Simulation summary

- free-standing HfO2 slab (parent phase: tetragonal P42/nmc, orientation: (101), cation layers: 8), Miller indices refer to a 3.6 × 3.6 × 5.2 Å cell, 4 O per 45 Å² cell on each surface replaced by 2 F each: r²SCAN+rVV10 (remark: not checked against measurements; it may have no barrier to the lower form; only metastable; the k-mesh can miss a band edge) electron affinity χ referenced to the bulk CBM on the side with the higher vacuum level 3.08 eV, depth of the bulk conduction band minimum below vacuum on the lower-vacuum-level side 2.93 eV